## SiAs4S8 in I-4
r2SCAN+rVV10 results
mass per unit volume: 2.86 g/cm^3
decomposition energy ΔEd (compound minus competing phases): 38 meV atom⁻¹
energy of cohesion: 3.47 eV per atom

## Hg2VO3 in P-1
r²SCAN results
mass per unit volume: 8.31 g/cm^3
decomposition energy ΔEd (compound minus competing phases): 7 meV atom⁻¹
energy of cohesion: 3.92 eV per atom

## AlSiP3 in Pnma
r²SCAN results
mass per unit volume: 2.76 g/cm^3
decomposition energy ΔEd (compound minus competing phases): 12 meV atom⁻¹
energy of cohesion: 4.06 eV per atom

## ScZr3Pd8Pt4 in I4/mmm
r²SCAN results
mass per unit volume: 12.62 g/cm^3
decomposition energy ΔEd (compound minus competing phases): -14 meV atom⁻¹
electronic DOS g(EF): 0.09 per eV per atom